First-principles data

According to AM05, the (001) surface of RbReO4 in I41/a (16.2 Å film) has a surface energy of 0.12 J/m².
At the DFT-r2SCAN level, Cd substituting for Mg (13-fold site) in Mg3Sc4Cu in P4/mmm (1 in 12) shows a lattice constant a of 3.271 angstrom, a unit-cell parameter c of 16.24 angstrom, an avg. dopant–NN distance (13 neighbors) of 3.231 angstrom and a relative change in mean atomic volume of -0.713 %.
At the r2SCAN+SOC level, Hf4S4SeTe3 in P3m1 shows a density of states within about 0.4 eV of the Fermi energy of 0.226 states/eV per atom.
At the DFT-HSE06 level, NiLaO6At in P312, trigonal (remark: doubtful) shows a calculated largest spacing between adjacent energy levels near the Fermi level of 1.292 eV.
According to PET-MAD-S 1.6 (machine-learned potential), PtLi2F6 in P42/mnm, tetragonal has a ΔHf of -2.37 eV/atom.
According to r2SCAN+SOC, Sb substituting for Nb in rock-salt NbC in Fm-3m (1 in 16) has a density of states within about 0.4 eV of the Fermi energy of 0.339 states/eV per atom.
At the DFT-r2SCAN level, the (110) face of ZnLa8 in I4/mmm, tetragonal (22.6 Å film) shows a surface energy of 0.68 J/m².
According to DFT-HSE06, the neutral oxygen vacancy (V_O) in BiScBa2O6 in R-3, rhombohedral (30-atom cell, from the pure elements) (remark: doubtful: it includes the strain energy of another functional's geometry) has an energy of formation of 2.13 eV.
According to PBEsol+DMFT, CrSbS3 in Pnma, orthorhombic has a largest paramagnetic-state d-shell local moment at long times of 3.116 Bohr magnetons and a max. d-shell μ_inst of 3.325 Bohr magnetons.
According to DFT-r2SCAN, the (11-20) surface of CaVB4 in P6/mmm (4.5 Å film) has a density of states within about 0.2 eV of the Fermi energy of 0.401 states/eV per atom.
At the DFT (LDA) level, the (0001) face of Mo6Nb in R-3m, rhombohedral (19.1 Å film) (remark: doubtful: it includes the strain energy of another functional's geometry) shows a surface energy of 3.61 J/m².
According to DFT-r2SCAN, a neutral silver-on-yttrium antisite defect (Ag_Y) in Ag2Pd3Y3 in P63/mcm, hexagonal (32-atom cell) has an average outward breathing displacement of the defect's nearest neighbours of -0.177 angstrom and a maximum host-atom displacement of 0.304 angstrom.
According to DFT-HSE06, Al2MgSeS3 in Cm, monoclinic has a calculated electronic band gap of 3.56 eV.
According to r2SCAN+D3(BJ)-ATM, Pd5Sn in Cmmm has a density of states within about 0.4 eV of the Fermi energy of 0.666 states/eV per atom.
At the SOGGA level, a phosphorus-for-carbon substitution (P_C) in TiHf4C2N3 in Immm, orthorhombic (1 in 6) (remark: doubtful: it includes the strain energy of another functional's geometry) shows a substitution energy E_sub of 1.67 eV.
According to DFT-r2SCAN, CoFe5Ti7 in Cm, monoclinic (remark: doubtful) has a net magnetic moment μ of 0.47 μB per atom.